First-principles data

Task: estimate the PET-OMat-S (machine-learned potential) result for Sn2Ge5C in Pm.
Answer: bulk modulus B 59 GPa